Simulation summary

1. tetragonal O3 Ru1 Sr1 in I4/mcm, no. 140, under biaxial strain of -1.6% in the (001) plane: MACE-MPA-0 (machine-learned potential) strain energy per atom 3.561 meV per atom, average of the two in-plane principal stresses (tension taken as positive) -2.907 GPa